Calculated properties

Calculations on a random alloy of Sr0.917Ca0.083Ta2O6 in Pnma with r²SCAN yield an atomic volume of 13 Å³/atom.